VP2S6 in No. 1 by r2SCAN+rVV10 -> χ (monolayer) 5.85 eV, net magnetic moment of the monolayer 1 μB per formula unit, layer thickness between outermost atomic planes 3.17 Å, single-layer strain on separation from the parent crystal 0.2 %, basal spacing of the crystal 6.29 Å, shortest interlayer contact distance d_min 3.62 Å
NpGeI6 in No. 12 by r2SCAN+rVV10 -> χ (monolayer) 5.42 eV, layer thickness between outermost atomic planes 4.15 Å, basal spacing of the crystal 6.32 Å, shortest interlayer contact distance d_min 4.24 Å
Au3F8 in No. 14 by r2SCAN+rVV10 -> χ (monolayer) 6.91 eV, net magnetic moment of the monolayer 1 μB per formula unit, layer thickness between outermost atomic planes 2.60 Å, basal spacing of the crystal 3.79 Å, shortest interlayer contact distance d_min 2.62 Å
Pd2CrO6 in No. 2 by r2SCAN+rVV10 -> χ (monolayer) 7.51 eV, net magnetic moment of the monolayer 2 μB per formula unit, layer thickness between outermost atomic planes 1.99 Å, basal spacing of the crystal 4.31 Å, shortest interlayer contact distance d_min 2.88 Å
sodium hexachloroplumbate in No. 148 by r2SCAN+rVV10 -> χ (monolayer) 6.13 eV, layer thickness between outermost atomic planes 2.90 Å, single-layer strain on separation from the parent crystal 0.0 %, basal spacing of the crystal 5.75 Å, shortest interlayer contact distance d_min 3.66 Å
YBiS3 in P21/m by r2SCAN+rVV10 -> χ (monolayer) 4.58 eV, layer thickness between outermost atomic planes 6.30 Å, basal spacing of the crystal 9.07 Å, shortest interlayer contact distance d_min 3.69 Å
Pb3(BO3)2 in No. 12 by r2SCAN+rVV10 -> χ (monolayer) 1.98 eV, layer thickness between outermost atomic planes 6.85 Å, basal spacing of the crystal 9.59 Å, shortest interlayer contact distance d_min 2.93 Å
Hf3TiS8 in R-3m by r2SCAN+rVV10 -> χ (monolayer) 5.53 eV, layer thickness between outermost atomic planes 2.91 Å, single-layer strain on separation from the parent crystal 0.0 %, basal spacing of the crystal 5.99 Å, shortest interlayer contact distance d_min 3.70 Å
ThNI in P4/nmm by r2SCAN+rVV10 -> χ (monolayer) 3.08 eV, layer thickness between outermost atomic planes 6.27 Å, single-layer strain on separation from the parent crystal -0.2 %, basal spacing of the crystal 9.27 Å, shortest interlayer contact distance d_min 4.21 Å
SbOSe in No. 5 by r2SCAN+rVV10 -> χ (monolayer) 3.47 eV, layer thickness between outermost atomic planes 1.86 Å, basal spacing of the crystal 4.27 Å, shortest interlayer contact distance d_min 3.13 Å
Sc2CF2 in R-3m by r2SCAN+rVV10 -> χ (monolayer) 3.70 eV, layer thickness between outermost atomic planes 4.78 Å, single-layer strain on separation from the parent crystal 0.0 %, basal spacing of the crystal 7.05 Å, shortest interlayer contact distance d_min 2.95 Å
Li2SeBr6 in P-31m by r2SCAN+rVV10 -> χ (monolayer) 4.70 eV, layer thickness between outermost atomic planes 3.00 Å, single-layer strain on separation from the parent crystal 0.3 %, basal spacing of the crystal 6.27 Å, shortest interlayer contact distance d_min 3.89 Å
CaIrF6 in No. 12 by r2SCAN+rVV10 -> χ (monolayer) 6.59 eV, layer thickness between outermost atomic planes 2.59 Å, basal spacing of the crystal 3.86 Å, shortest interlayer contact distance d_min 2.65 Å
Ca3HgCl8 in No. 166 by r2SCAN+rVV10 -> χ (monolayer) 4.86 eV, layer thickness between outermost atomic planes 2.89 Å, single-layer strain on separation from the parent crystal -0.7 %, basal spacing of the crystal 5.69 Å, shortest interlayer contact distance d_min 3.68 Å
manganese(IV) carbonate in No. 148 by r2SCAN+U+rVV10 -> χ (monolayer) 5.97 eV, net magnetic moment of the monolayer 3 μB per formula unit, layer thickness between outermost atomic planes 2.19 Å, single-layer strain on separation from the parent crystal 0.3 %, basal spacing of the crystal 5.02 Å, shortest interlayer contact distance d_min 3.04 Å
BiGaO3 in R-3 by r2SCAN+rVV10 -> χ (monolayer) 0.94 eV, layer thickness between outermost atomic planes 4.15 Å, single-layer strain on separation from the parent crystal -0.7 %, basal spacing of the crystal 6.36 Å, shortest interlayer contact distance d_min 3.61 Å